Computed values

r2SCAN gives tetragonal Co3 In2 V1 (P4/mmm) a closest V–Co contact distance of 2.49 Å and a closest Co–In contact distance of 2.68 Å.